According to r²SCAN, Ag2RhBa5 (space group C2/c, monoclinic) has a principal EFG component V_zz at the Rh site of 2.97 ×10²¹ V/m², a Rh-site field-gradient asymmetry parameter of 0.56, a principal EFG component V_zz at the Ag site of 3.92 ×10²¹ V/m² and an Ag-site field-gradient asymmetry parameter of 0.63.
According to r²SCAN, Fe3Rh4Zn (space group R-3m) has a mean atoms-in-molecules (AIM) charge on Fe of 0.71 e, a mean atoms-in-molecules (AIM) charge on Rh of -0.63 e and a mean atoms-in-molecules (AIM) charge on Zn of 0.39 e.
According to r2SCAN+rVV10, C9H7N5 (space group P-1, triclinic) has a mean atoms-in-molecules (AIM) charge on C of 0.26 e, a mean atoms-in-molecules (AIM) charge on H of 0.11 e and a mean atoms-in-molecules (AIM) charge on N of -0.61 e.
According to r²SCAN, Ru2TaLa (space group P4/mmm, tetragonal) has a perceptual lightness L* of 78, an a* of 5, a CIE b* of 2 and a CIELAB chroma C* of 5.